Relaxed structures from a DFT study of interstitial Mg at the 90° Shockley partial in Si (Fd-3m)

They can include metastable forms and reference structures, such as a clean host or a free molecule. Learned potentials proposed many of the starting structures, and made any amorphous part.

The defect in the dipole's cell (MgSi576, charge +2), relaxed in r2SCAN:
577
Lattice="18.8433 -18.9121 -0.0004 21.0148 18.9121 -0.0003 0 0 15.3992" pbc="T T T"
Si 23.085 -12.991 0.045
Si 18.679 -12.2 0.042
Si 25.257 -12.158 0.036
Si 11.936 -9.833 0.041
Si 14.179 -9.041 0.002
Si 26.247 9.071 0.002
Si 21.781 9.855 -0.001
Si 15.17 12.168 0.036
Si 21.753 12.214 0.042
Si 17.343 12.999 0.045
Si 21.011 -16.151 0.106
Si 16.568 -15.347 0.096
Si 16.464 -12.988 0.053
Si 7.473 -6.632 0.058
Si 9.708 -5.777 0.052
Si 9.696 -3.362 0.07
Si 31.778 -2.891 0.129
Si 5.067 -2.744 0.113
Si 35.375 2.751 0.114
Si 8.647 2.899 0.128
Si 4.343 3.569 0.104
Si 30.746 5.834 0.09
Si 32.983 6.679 0.054
Si 28.48 9.883 0.057
Si 23.967 13.002 0.052
Si 17.247 15.35 0.103
Si 23.872 15.362 0.097
Si 19.422 16.16 0.106
Si 37.953 -0.396 0.198
Si 2.483 0.404 0.199
Si 30.795 3.328 0.179
Si 4.74 -0.389 0.265
Si 35.695 0.396 0.266
Si 31.328 -0.613 0.543
Si 9.091 0.621 0.534
Si 29.059 -0.625 1.431
Si 11.36 0.63 1.423
Si 15.74 -0.395 1.687
Si 24.667 0.397 1.693
Si 26.37 -5.929 1.84
Si 26.429 -3.591 1.802
Si 13.148 -3.469 1.823
Si 19.897 -3.542 1.824
Si 28.645 -2.909 1.786
Si 15.449 -2.74 1.817
Si 22.133 -2.74 1.813
Si 22.405 -0.391 1.751
Si 18.002 0.395 1.75
Si 18.277 2.744 1.813
Si 24.955 2.742 1.825
Si 11.775 2.912 1.782
Si 13.989 3.597 1.8
Si 20.51 3.552 1.829
Si 14.052 5.935 1.84
Si 15.3 -9.833 1.933
Si 21.948 -9.844 1.917
Si 28.521 -9.798 1.862
Si 17.532 -9.051 1.918
Si 24.144 -9.039 1.905
Si 30.739 -6.789 1.858
Si 17.56 -6.689 1.875
Si 24.163 -6.696 1.863
Si 19.793 -5.901 1.865
Si 13.088 -5.849 1.88
Si 27.25 3.493 1.857
Si 20.624 5.91 1.864
Si 27.331 5.87 1.888
Si 16.257 6.704 1.863
Si 22.856 6.706 1.878
Si 9.687 6.798 1.858
Si 16.28 9.048 1.905
Si 22.893 9.068 1.918
Si 11.904 9.807 1.863
Si 18.476 9.854 1.917
Si 25.123 9.854 1.935
Si 17.703 -16.144 2.03
Si 19.898 -15.348 2.022
Si 13.105 -13.009 1.995
Si 19.791 -12.993 1.973
Si 15.332 -12.202 1.971
Si 21.988 -12.198 1.964
Si 10.819 -9.014 1.966
Si 10.829 -6.61 1.964
Si 32.917 -5.985 1.966
Si 6.315 -5.876 1.99
Si 32.861 -3.653 2.041
Si 6.245 -3.505 2.025
Si 34.993 -2.769 2.039
Si 8.466 -2.644 2.032
Si 5.44 2.77 2.039
Si 34.22 3.534 2.03
Si 7.568 3.662 2.041
Si 7.508 5.993 1.967
Si 29.581 6.645 1.985
Si 29.614 9.05 1.967
Si 18.442 12.208 1.964
Si 25.105 12.225 1.971
Si 20.638 13.004 1.973
Si 20.537 15.359 2.023
Si 22.733 16.153 2.03
Si 1.414 -0.4 2.117
Si 39.021 0.409 2.117
Si 32.025 2.628 2.122
Si 34.636 -0.424 2.215
Si 5.807 0.424 2.214
Si 8.087 -0.307 2.394
Si 32.353 0.284 2.408
Si 12.373 -0.302 3.417
Si 28.039 0.307 3.42
Si 25.746 -0.402 3.591
Si 14.666 0.407 3.588
Si 29.651 -3.753 3.736
Si 16.55 -3.537 3.748
Si 23.199 -3.533 3.741
Si 18.812 -2.751 3.744
Si 25.421 -2.745 3.718
Si 12.025 -2.643 3.74
Si 19.077 -0.4 3.68
Si 21.332 0.407 3.682
Si 14.994 2.75 3.716
Si 21.599 2.758 3.746
Si 17.215 3.541 3.741
Si 10.773 3.759 3.733
Si 18.642 -9.84 3.848
Si 25.226 -9.825 3.835
Si 27.423 -9.051 3.789
Si 20.856 -9.048 3.836
Si 14.2 -6.662 3.809
Si 20.884 -6.69 3.794
Si 27.425 -6.732 3.77
Si 29.644 -6.057 3.771
Si 16.454 -5.9 3.794
Si 23.099 -5.889 3.783
Si 28.395 2.645 3.751
Si 23.859 3.551 3.754
Si 17.321 5.897 3.782
Si 23.964 5.912 3.795
Si 10.779 6.063 3.771
Si 12.998 6.74 3.769
Si 19.535 6.702 3.794
Si 26.216 6.684 3.817
Si 13.002 9.059 3.79
Si 19.569 9.059 3.836
Si 15.198 9.833 3.835
Si 21.782 9.854 3.849
Si 16.57 -15.346 3.948
Si 16.464 -12.987 3.903
Si 23.085 -12.991 3.895
Si 18.678 -12.199 3.892
Si 25.257 -12.158 3.886
Si 11.935 -9.841 3.887
Si 14.174 -9.042 3.852
Si 7.476 -6.646 3.905
Si 9.706 -5.78 3.9
Si 9.697 -3.365 3.92
Si 30.72 3.386 3.939
Si 30.727 5.802 3.905
Si 32.956 6.673 3.907
Si 26.253 9.064 3.852
Si 28.49 9.867 3.889
Si 15.17 12.167 3.885
Si 21.753 12.214 3.892
Si 17.343 12.998 3.895
Si 23.967 13.002 3.902
Si 23.872 15.361 3.947
Si 21.011 -16.152 3.955
Si 31.778 -2.897 3.98
Si 5.067 -2.744 3.963
Si 37.953 -0.395 4.049
Si 2.483 0.404 4.048
Si 35.378 2.754 3.971
Si 8.647 2.898 3.978
Si 4.343 3.569 3.953
Si 17.247 15.35 3.955
Si 19.422 16.16 3.956
Si 4.74 -0.389 4.115
Si 35.696 0.398 4.116
Si 31.332 -0.622 4.395
Si 9.091 0.621 4.384
Si 29.06 -0.625 5.271
Si 11.36 0.63 5.272
Si 15.741 -0.395 5.537
Si 24.67 0.402 5.537
Si 26.43 -3.59 5.65
Si 28.644 -2.906 5.633
Si 22.409 -0.389 5.599
Si 18.003 0.395 5.599
Si 11.775 2.911 5.632
Si 13.989 3.597 5.649
Si 28.52 -9.798 5.712
Si 30.739 -6.79 5.708
Si 17.56 -6.689 5.724
Si 24.164 -6.695 5.713
Si 19.793 -5.9 5.714
Si 26.369 -5.928 5.69
Si 13.087 -5.849 5.729
Si 13.149 -3.469 5.673
Si 19.898 -3.542 5.673
Si 15.449 -2.74 5.666
Si 22.134 -2.737 5.662
Si 18.28 2.744 5.661
Si 24.967 2.747 5.666
Si 27.266 3.485 5.675
Si 20.515 3.552 5.673
Si 14.052 5.935 5.69
Si 20.625 5.91 5.714
Si 27.338 5.865 5.729
Si 16.257 6.704 5.712
Si 22.857 6.704 5.724
Si 9.686 6.798 5.708
Si 11.904 9.806 5.713
Si 13.101 -13.014 5.833
Si 19.791 -12.992 5.823
Si 15.327 -12.204 5.82
Si 21.988 -12.197 5.813
Si 15.299 -9.834 5.78
Si 21.948 -9.844 5.766
Si 17.531 -9.052 5.767
Si 10.816 -9.017 5.81
Si 24.144 -9.038 5.755
Si 10.829 -6.613 5.812
Si 32.918 -5.987 5.816
Si 6.316 -5.88 5.834
Si 7.508 5.992 5.817
Si 29.593 6.638 5.809
Si 16.28 9.047 5.755
Si 29.613 9.042 5.81
Si 22.895 9.067 5.767
Si 18.476 9.854 5.766
Si 25.125 9.853 5.78
Si 18.442 12.207 5.814
Si 25.106 12.223 5.82
Si 20.639 13.003 5.823
Si 17.707 -16.144 5.879
Si 19.901 -15.347 5.872
Si 32.863 -3.657 5.89
Si 6.246 -3.508 5.874
Si 34.99 -2.764 5.888
Si 8.466 -2.645 5.881
Si 31.972 2.652 5.878
Si 5.439 2.77 5.889
Si 34.19 3.527 5.872
Si 7.568 3.661 5.891
Si 20.537 15.358 5.873
Si 22.733 16.152 5.88
Si 1.415 -0.4 5.967
Si 39.023 0.409 5.967
Si 34.627 -0.417 6.063
Si 5.806 0.424 6.063
Si 8.086 -0.308 6.244
Si 32.347 0.314 6.244
Si 12.373 -0.302 7.266
Si 28.041 0.307 7.263
Si 25.748 -0.402 7.435
Si 14.666 0.407 7.437
Si 19.078 -0.4 7.529
Si 21.333 0.408 7.528
Si 27.423 -9.051 7.639
Si 20.884 -6.69 7.643
Si 27.424 -6.731 7.619
Si 29.644 -6.057 7.621
Si 16.455 -5.899 7.643
Si 23.099 -5.888 7.632
Si 29.65 -3.752 7.583
Si 16.551 -3.537 7.597
Si 23.199 -3.532 7.59
Si 18.812 -2.751 7.593
Si 25.422 -2.744 7.566
Si 12.025 -2.643 7.589
Si 28.396 2.646 7.584
Si 14.994 2.75 7.565
Si 21.601 2.758 7.593
Si 17.215 3.541 7.589
Si 23.861 3.55 7.592
Si 10.773 3.759 7.583
Si 17.321 5.897 7.632
Si 23.964 5.912 7.642
Si 10.779 6.063 7.621
Si 12.998 6.74 7.619
Si 19.534 6.702 7.643
Si 26.216 6.684 7.649
Si 13.002 9.059 7.639
Si 16.464 -12.987 7.748
Si 23.085 -12.991 7.745
Si 18.678 -12.199 7.741
Si 25.257 -12.158 7.735
Si 11.936 -9.841 7.731
Si 18.642 -9.84 7.697
Si 25.226 -9.825 7.684
Si 14.175 -9.042 7.699
Si 20.856 -9.048 7.686
Si 14.2 -6.662 7.657
Si 9.706 -5.78 7.747
Si 30.722 3.387 7.744
Si 30.728 5.802 7.738
Si 32.956 6.673 7.748
Si 19.569 9.059 7.686
Si 26.253 9.064 7.699
Si 15.198 9.833 7.685
Si 21.782 9.854 7.696
Si 28.49 9.868 7.728
Si 15.171 12.166 7.736
Si 21.753 12.213 7.741
Si 17.343 12.999 7.744
Si 21.011 -16.152 7.806
Si 16.571 -15.346 7.793
Si 7.476 -6.646 7.753
Si 9.697 -3.365 7.769
Si 31.778 -2.897 7.825
Si 5.067 -2.744 7.811
Si 35.379 2.754 7.8
Si 8.647 2.898 7.828
Si 4.343 3.569 7.804
Si 23.967 13.001 7.75
Si 17.247 15.35 7.801
Si 23.872 15.361 7.797
Si 19.422 16.16 7.806
Si 37.954 -0.396 7.897
Si 2.483 0.404 7.899
Si 4.74 -0.389 7.964
Si 35.697 0.398 7.96
Si 31.334 -0.62 8.227
Si 9.09 0.621 8.234
Si 29.064 -0.628 9.11
Si 11.36 0.63 9.121
Si 15.74 -0.395 9.386
Si 22.406 -0.39 9.446
Si 18.002 0.395 9.447
Si 24.668 0.399 9.381
Si 26.37 -5.928 9.539
Si 26.43 -3.59 9.498
Si 13.148 -3.468 9.522
Si 19.897 -3.542 9.522
Si 28.645 -2.907 9.483
Si 15.449 -2.74 9.515
Si 22.133 -2.739 9.511
Si 18.277 2.744 9.51
Si 24.96 2.743 9.508
Si 11.775 2.912 9.482
Si 27.256 3.491 9.501
Si 13.989 3.597 9.499
Si 20.511 3.552 9.517
Si 14.052 5.935 9.539
Si 15.3 -9.833 9.628
Si 21.948 -9.844 9.616
Si 28.521 -9.798 9.562
Si 17.532 -9.051 9.617
Si 24.144 -9.039 9.605
Si 30.739 -6.789 9.557
Si 17.561 -6.689 9.573
Si 24.164 -6.695 9.562
Si 19.794 -5.901 9.563
Si 13.088 -5.848 9.577
Si 32.026 2.618 9.632
Si 20.624 5.91 9.563
Si 27.331 5.868 9.567
Si 29.582 6.646 9.633
Si 16.257 6.704 9.562
Si 22.856 6.706 9.568
Si 9.687 6.798 9.557
Si 16.28 9.047 9.605
Si 22.893 9.068 9.616
Si 11.904 9.807 9.562
Si 18.475 9.854 9.616
Si 25.123 9.853 9.626
Si 17.702 -16.144 9.728
Si 19.898 -15.348 9.723
Si 13.105 -13.009 9.672
Si 19.791 -12.993 9.672
Si 15.332 -12.202 9.668
Si 21.988 -12.197 9.663
Si 10.819 -9.014 9.654
Si 10.83 -6.61 9.659
Si 32.918 -5.986 9.666
Si 6.315 -5.876 9.679
Si 32.862 -3.654 9.738
Si 6.245 -3.505 9.722
Si 34.993 -2.768 9.737
Si 8.466 -2.644 9.729
Si 5.44 2.77 9.739
Si 34.22 3.533 9.714
Si 7.568 3.662 9.74
Si 7.508 5.993 9.666
Si 29.614 9.051 9.652
Si 18.442 12.208 9.663
Si 25.105 12.224 9.67
Si 20.638 13.004 9.672
Si 20.537 15.359 9.722
Si 22.733 16.153 9.729
Si 1.414 -0.4 9.817
Si 39.021 0.409 9.816
Si 34.637 -0.422 9.909
Si 5.807 0.423 9.913
Si 8.087 -0.307 10.094
Si 32.354 0.29 10.086
Si 12.373 -0.301 11.116
Si 28.04 0.28 11.11
Si 25.739 -0.407 11.281
Si 14.666 0.407 11.286
Si 29.652 -3.751 11.432
Si 16.549 -3.537 11.446
Si 23.196 -3.535 11.439
Si 18.811 -2.752 11.443
Si 25.42 -2.75 11.415
Si 12.026 -2.642 11.439
Si 19.074 -0.401 11.379
Si 21.329 0.404 11.376
Si 28.371 2.625 11.404
Si 14.994 2.75 11.415
Si 21.586 2.756 11.44
Si 17.216 3.54 11.439
Si 23.842 3.556 11.423
Si 10.773 3.759 11.433
Si 18.641 -9.84 11.547
Si 25.227 -9.825 11.534
Si 27.423 -9.051 11.489
Si 14.18 -9.04 11.549
Si 20.856 -9.049 11.536
Si 14.2 -6.66 11.507
Si 20.884 -6.691 11.493
Si 27.425 -6.731 11.469
Si 29.645 -6.056 11.47
Si 16.456 -5.899 11.493
Si 23.099 -5.891 11.482
Si 30.804 3.334 11.497
Si 17.32 5.896 11.482
Si 23.955 5.916 11.492
Si 10.779 6.064 11.471
Si 12.998 6.74 11.469
Si 19.534 6.702 11.492
Si 26.209 6.687 11.483
Si 13.002 9.06 11.489
Si 19.568 9.059 11.536
Si 15.198 9.834 11.535
Si 21.781 9.855 11.546
Si 16.568 -15.346 11.646
Si 16.464 -12.988 11.599
Si 23.085 -12.991 11.594
Si 18.679 -12.2 11.591
Si 25.257 -12.158 11.585
Si 11.937 -9.832 11.577
Si 7.473 -6.633 11.6
Si 9.708 -5.777 11.596
Si 9.697 -3.362 11.618
Si 30.748 5.842 11.552
Si 32.986 6.682 11.601
Si 26.247 9.069 11.551
Si 28.481 9.882 11.561
Si 15.17 12.168 11.586
Si 21.753 12.214 11.591
Si 17.343 12.999 11.595
Si 23.967 13.002 11.6
Si 23.872 15.362 11.646
Si 21.011 -16.151 11.655
Si 31.78 -2.893 11.675
Si 5.067 -2.744 11.661
Si 37.953 -0.396 11.748
Si 2.483 0.404 11.748
Si 35.374 2.751 11.658
Si 8.647 2.899 11.678
Si 4.343 3.569 11.653
Si 17.247 15.351 11.653
Si 19.422 16.16 11.656
Si 4.74 -0.389 11.814
Si 35.695 0.396 11.812
Si 31.336 -0.613 12.081
Si 9.091 0.621 12.084
Si 29.067 -0.633 12.964
Si 11.36 0.63 12.972
Si 15.741 -0.394 13.236
Si 24.657 0.37 13.235
Si 26.429 -3.591 13.349
Si 28.646 -2.912 13.334
Si 22.392 -0.398 13.298
Si 18.002 0.395 13.298
Si 11.775 2.912 13.332
Si 13.989 3.597 13.349
Si 28.521 -9.798 13.412
Si 30.739 -6.788 13.408
Si 17.559 -6.69 13.423
Si 24.163 -6.696 13.412
Si 19.792 -5.903 13.414
Si 26.37 -5.929 13.389
Si 13.093 -5.844 13.428
Si 13.15 -3.465 13.372
Si 19.893 -3.545 13.372
Si 15.45 -2.738 13.366
Si 22.129 -2.746 13.361
Si 18.277 2.744 13.361
Si 24.857 2.719 13.365
Si 27.144 3.436 13.369
Si 20.512 3.552 13.373
Si 14.052 5.935 13.389
Si 20.622 5.91 13.413
Si 27.295 5.892 13.427
Si 16.257 6.704 13.412
Si 22.853 6.707 13.423
Si 9.687 6.799 13.407
Si 11.904 9.808 13.412
Si 13.11 -13.011 13.533
Si 19.791 -12.993 13.522
Si 15.336 -12.202 13.519
Si 21.988 -12.198 13.513
Si 15.3 -9.832 13.48
Si 21.949 -9.844 13.466
Si 17.532 -9.052 13.467
Si 10.842 -9 13.51
Si 24.145 -9.039 13.454
Si 10.833 -6.597 13.511
Si 32.917 -5.983 13.516
Si 6.315 -5.877 13.534
Mg 29.571 4.215 13.52
Si 7.509 5.993 13.516
Si 29.602 6.764 13.503
Si 16.28 9.048 13.455
Si 22.892 9.069 13.467
Si 29.61 9.151 13.51
Si 18.475 9.854 13.466
Si 25.121 9.856 13.48
Si 18.442 12.207 13.513
Si 25.104 12.226 13.52
Si 20.638 13.004 13.522
Si 17.703 -16.144 13.579
Si 19.899 -15.347 13.572
Si 32.86 -3.651 13.59
Si 6.245 -3.505 13.573
Si 34.991 -2.764 13.588
Si 8.466 -2.644 13.58
Si 32.002 2.633 13.586
Si 5.44 2.77 13.589
Si 34.21 3.533 13.572
Si 7.568 3.662 13.59
Si 20.537 15.359 13.572
Si 22.733 16.153 13.579
Si 1.415 -0.4 13.667
Si 39.021 0.409 13.666
Si 34.633 -0.417 13.762
Si 5.806 0.424 13.763
Si 8.087 -0.307 13.944
Si 32.343 0.293 13.951
Si 12.373 -0.301 14.966
Si 28.035 0.266 14.958
Si 25.734 -0.411 15.142
Si 14.666 0.407 15.137
Si 19.074 -0.401 15.23
Si 21.329 0.404 15.232
Si 27.423 -9.051 15.339
Si 20.883 -6.692 15.344
Si 27.425 -6.731 15.319
Si 29.645 -6.056 15.321
Si 16.455 -5.9 15.344
Si 23.098 -5.892 15.333
Si 29.651 -3.751 15.286
Si 16.549 -3.537 15.297
Si 23.195 -3.536 15.291
Si 18.811 -2.752 15.294
Si 25.419 -2.753 15.267
Si 12.026 -2.642 15.29
Si 28.348 2.596 15.345
Si 14.994 2.75 15.265
Si 21.586 2.756 15.297
Si 17.215 3.54 15.29
Si 23.842 3.556 15.32
Si 10.773 3.759 15.283
Si 17.32 5.896 15.332
Si 23.956 5.917 15.343
Si 10.779 6.064 15.32
Si 12.998 6.74 15.319
Si 19.534 6.702 15.344
Si 13.002 9.06 15.339
Si 18.641 -9.841 15.397
Si 25.227 -9.825 15.384
Si 20.856 -9.049 15.386
Si 14.2 -6.66 15.359
Si 26.21 6.689 15.379
Si 19.568 9.059 15.386
Si 15.198 9.834 15.384
